Calculated properties

[HSE06 hybrid DFT] rhombohedral LaAlO3 (R-3c), Co on Al's site, in its lowest form at each charge (remark: a doubtful electronic state; not checked against measurements): (+/0) thermodynamic transition level above the valence band edge = 0.97 eV
[G0W0@ωB97X-D3(BJ)//ωB97X-D3(BJ)] gaseous HfCl3(NSi2H6), name: trichloro(disilylamido)hafnium (remark: not checked against measurements): binding energy of the occupied level numbered 7 from the HOMO, degenerate sets counted once = 13.0 eV, binding energy of the occupied level numbered 8 from the HOMO, degenerate sets counted once = 13.2 eV, binding energy of the occupied level numbered 9 from the HOMO, degenerate sets counted once = 13.5 eV, binding energy of the occupied level numbered 10 from the HOMO, degenerate sets counted once = 14.0 eV, binding energy of the occupied level numbered 11 from the HOMO, degenerate sets counted once = 14.2 eV, binding energy of the occupied level numbered 12 from the HOMO, degenerate sets counted once = 14.8 eV
[r²SCAN+rVV10] clean Nb(110) surface after uptake of 26.1 F atoms/nm², removal of one surface atom as NbF4(g), 0.92 nm² surface cell (remark: not checked against measurements; a rebuilt layer, which a real surface needn't reach; an upper bound): energy cost of removal at the easiest site found, with any ligands abstracted from the surface = 2.47 eV
[PBEsol on HSE06 geometries] monoclinic hafnia (#14), oxygen–tin complex (O_{i}–Sn_{Hf}), charge -1, spin 1/2, about C1 symmetry, nucleus: Sn with 7 O at 2.03 to 2.29 Å, part of the defect, 3.62 Å from the atom with the most spin (remark: this charge is never the stable one): spin density integrated over the atom's Voronoi cell = 0.000 electrons